DFT results

At the r²SCAN level, cubic CdTe (cadmium(II) telluride) (F4̄3m) (under isotropic tensile stress) shows an effective elastic constant of the slowest sound wave at a mean linear strain of 8% of 9.7 GPa and an effective elastic constant of the slowest sound wave at a mean linear strain of 10% of 6.0 GPa.